Formula; Case; Theory; Bader charge of the reacting W atom at the transition state [e]; Bader charge of the reacting O atom at the transition state [e]; Bader charge of the reacting S atom at the transition state [e]; Bader charge of the reacting H atom at the transition state [e]
bare monoclinic WO3(001); reaction H2S → SH* + H* (dissociative adsorption), lateral cell area of 1.08 nm²; r²SCAN+rVV10; 3.06; -1.18; -0.42; 0.52